| crystal | space group | case | method | cubic force at classical thermal amplitudes (% of harmonic) | percentage contribution of four-phonon processes to the scattering of heat-carrying phonons | coherence contribution to lattice thermal conductivity in percent |
|---|---|---|---|---|---|---|
| LaYbO3 | Pnma | at 300 K | r2SCAN | 15 | 14 | 15 |
| MoO(PO4) | No. 85 | calculated at 300 K | r2SCAN+U+rVV10 | 13 | 6 | 2 |
| BaCa2Te3 | No. 164 | calculated at 600 K | r2SCAN+rVV10 | 29 | 17 | 7 |
| Sr2YFeO5 | No. 36 | calculated at 600 K | r2SCAN+U | 24 | 15 | 26 |